Simulation summary

At the PET-OMAD-S (machine-learned potential) level, GeSi2C2Sn (P3m1) shows a bulk modulus of 121 GPa.
At the MACE-MPA-0 (machine-learned potential) level, Y2LaScSi4O14 (C2) shows a bulk modulus of 128 GPa.
At the rigid-ion Morse (force field) level, monoclinic ordered Sn0.125Ge0.125Si0.75O2 (C2) shows a bulk modulus of 8 GPa.
At the PET-OMat-S (machine-learned potential) level, trigonal Al3In3P2Sb4 (P3m1) shows a bulk modulus of 47 GPa.
According to MACE-MPA-0+D3(BJ) (machine-learned potential), monoclinic ordered BaSnHf0.5Zr1.5O6 (Cm) has a bulk modulus of 143 GPa.
At the PET-OMAD-S (machine-learned potential) level, trigonal AlI3P3Pt4Tl (P3m1) shows a bulk modulus of 60 GPa.
At the GFN1-xTB (tight binding) level, orthorhombic aluminum gallium arsenide (Al2GaAs3) (Cmc2_1) shows a bulk modulus of 63 GPa.
At the PBE level, hexagonal Be5Hf intermetallic (P6/mmm) shows a bulk modulus of 131 GPa.
At the EAM (force field) level, orthorhombic PtAgCu2 intermetallic (Pmm2) shows a bulk modulus of 130 GPa.
At the PET-MAD-S 1.6 (machine-learned potential) level, cubic ordered CsCd0.5Hg0.5F3 (Fm-3m) shows a bulk modulus of 59 GPa.
According to SevenNet-l3i5+D3(BJ) (machine-learned potential), monoclinic ordered W0.5Mo0.5Se1.5Te0.5 (C2/m) has a bulk modulus of 51 GPa.
At the MACE-MPA-0 (machine-learned potential) level, rhombohedral ordered Ga0.8Al0.2P (R3m) shows a bulk modulus of 83 GPa.
According to PET-OMat-S (machine-learned potential), TiNbSiGe (Pmmn) has a bulk modulus of 140 GPa.
According to PBE, cubic CaLa intermetallic (Pm-3m) has a bulk modulus of 27 GPa.
According to PBE, SnGe3 (P-4m2) has a bulk modulus of 51 GPa.
At the PBEsol level, trigonal gallium aluminum indium nitride (Ga3AlIn2N6) (P31m) shows a bulk modulus of 170 GPa.